Simulation summary

| Compound | Space group | Case | Functional | Density of states effective mass of holes calculated with the HSE06 hybrid functional [m0] |
|---|---|---|---|---|
| ScAsTe | Pnma, orthorhombic | - | HSE06 with spin-orbit coupling where it matters, at 300 K | 0.97 |
| LaYTe3 | Cmcm | - | HSE06 with spin-orbit coupling where it matters, at 300 K | 0.38 |
| TlTeS | P1, triclinic | - | HSE06 with spin-orbit coupling where it matters, at 300 K | 0.68 |
| Cd2SnSiP4 | I-4, tetragonal | - | HSE06 with spin-orbit coupling where it matters, at 300 K | 0.84 |
| InAlP2 | I-42d, tetragonal | - | HSE06 with spin-orbit coupling where it matters, at 300 K | 0.96 |
| MgCd2S3 | Cmc21 | - | HSE06 with spin-orbit coupling where it matters, at 300 K | 1.80 |
| Ag2MgSnTe4 | I-42m, tetragonal | - | HSE06 with spin-orbit coupling where it matters, at 300 K | 0.41 |
| Cu2ZnSiTe2S2 | C2, monoclinic | - | HSE06 with spin-orbit coupling where it matters, at 300 K | 0.65 |
| Ba2MgAsP | C2/m | carriers: holes | HSE06 with spin-orbit coupling where it matters, at 300 K | 0.58 |
| CdInSbTe | Pmn21 | carriers: holes | HSE06 with spin-orbit coupling where it matters, at 300 K | 0.34 |